Computed values

* β-Si3N4(0001) with 6.0 NH2 and 6.0 NH per nm², band of the bend of NH bonded to two Si (the 4th highest in wavenumber of 4 such; one mode per cell) at the reacting site after the step N-H* + Si(nPr)Cl3 → N-Si(nPr)Cl2* + HCl, 1.5 nm² cell: GGA-PBEsol (remark: not checked against measurements; the product may have lower forms) IR intensity per cell from the dynamic dipole normal to the surface 1.2 km/mol